DFT results

| formula | system | theory | remark | equilibrium trap charge state with E_F at E_v of Si [e] | equilibrium charge state at E_F = E_C in Si [e] |
|---|---|---|---|---|---|
| H interstitial close to the Si(001)/Al2O3 interface | 0.0 Å into the amorphous Al2O3 from interface 2, the lower (001) face of Si against Al2O3, bonded to 1 Si at charge +1, bonded to 1 Si at charge -1 | HISS | one site in one model; shallow levels aren't counted | 1 | -1 |
| H interstitial near the interfaces of HfO2 on SiO2 on Si(001) | 2.0 Å into the amorphous HfO2 from interface 3, the second SiO2/HfO2 interface, bound to 1 oxygen atoms in charge +1, to 2 hafnium atoms in charge -1 | HSE | one site in one model; shallow levels aren't counted; its depth differs with its charge | 1 | -1 |
| interstitial H near the interface of SiO2 on Si(111) | 0.8 Å into the Si from interface 1, bonded to 2 Si at charge +1, bonded to 1 Si at charge -1 | HISS | one site in one model; shallow levels aren't counted; its depth differs with its charge | 1 | -1 |